Computed values

Crystal  Space group  System  Functional  Remark  Result
CdMnIn2F6  Fm-3m  on the lattice of In2MnZnF6  PBEsol+DMFT  -  largest lasting moment of a d shell in the paramagnet 4.879 μB; largest instantaneous moment of a d shell 4.891 μB
Ni2Ta3  I4/mmm  -  BEEF-vdW  -  elastic constant C33 265.0 GPa; elastic constant C44 95.98 GPa; Poisson's ratio (Hill average) 0.366
Cd3MgS2Te2  R3m  -  optB86b-vdW  doubtful: it includes the strain energy of another functional's geometry  energy of formation -0.64 eV/atom
Y2CoNiSe6  R-3  -  HSE06  -  calculated band gap 0.00 eV
HfPd3Zn2  P4/mmm  -  PBEsol  -  density of states within about 0.4 eV of the Fermi level 0.437 states/eV per atom; highest zone-centre vibration of the computed cell 199.4 cm⁻¹
BaPbO3 (barium metaplumbate)  C2/m  -  r2SCAN  -  calculated band gap 1.47 eV
Sc2SbTe  P-6m2  -  PET-MAD-S 1.6 (machine-learned potential)  -  bulk modulus 67 GPa
CuNa2RbO2  I4mm  -  PBEsol  doubtful  lattice constant c 10.42 Å
InTi8  I4/mmm  -  r2SCAN  -  density of states within about 0.2 eV of the Fermi level 1.060 states/eV per atom
CdCa2H6  Fm-3m  -  PET-OMAD-S (machine-learned potential)  -  volume 10.7 Å³/atom
B7P2Bi3Sb2  R3m  -  Hartree-Fock  -  calculated smallest direct gap 6.053 eV
Se4O9  R-3  -1% biaxial strain in the (0001) plane  r2SCAN+D3(BJ)  -  lattice constant a 8.895 Å; lattice constant c 14.07 Å; density 4.752 g/cm³; mean distance to the nearest neighbour 1.730 Å; shortest distance from Se to its first shell of neighbours 1.669 Å; longest distance from Se to its first shell of neighbours 1.852 Å
CaSb2TiO6  R3  -  PBEsol+U  -  hole mass (harmonic mean over directions) 3.389 m_e
CaO4  P2/m  -  rVV10  -  calculated band gap 0.00 eV
Bi3ScAs4O16  P2  -  HSE06  -  hole mass (harmonic mean over directions) 0.839 m_e; energy of mixing from BiAsO4 and ScAsO4 in the Pbcn structure 15.41 meV/atom
MoV  Pm-3m  -  rSCAN  -  energy of formation -0.13 eV/atom